[r2SCAN] CaSnS3 in R-3: rms displacement along one axis at 298 K (Ca) = 0.108 Å, rms displacement along one axis at 298 K (Sn) = 0.093 Å, rms displacement along one axis at 298 K (S) = 0.104 Å
[r2SCAN+rVV10 and r2SCAN] BaCaSe₂ in #166: strongest infrared line = 158 cm-1, strongest infrared line's intensity = 590 km/mol, total infrared intensity = 991 km/mol, highest polar longitudinal frequency = 243 cm-1